Task: estimate the LAK with a full core hole on r2SCAN geometries result for an O atom (of a hydroxyl; neighbours Ga at 1.98 Å (which has 5 O), In at 2.03 Å (4 O); H at 0.990 Å; 0.99 Å from the defect) at interstitial H (charge +1; as a hydroxyl; nearest metals In at 2.4 Å, Ga at 2.4 Å, Ga at 2.5 Å, In at 2.6 Å and In at 3.8 Å) in amorphous indium gallium oxide with an atomic In:Ga ratio of 1:1 (spectrum broadened by 1 eV, photon energies calibrated using the experimental ZnO peak) (remark: not checked against measurements; a learned potential made the glass).
Answer: peak cross-section of the O K-edge absorption (1st of 3 peaks) 1.12 Mb, peak cross-section of the O K-edge absorption (2nd of 3 peaks) 0.59 Mb and peak cross-section of the O K-edge absorption (3rd of 3 peaks) 0.73 Mb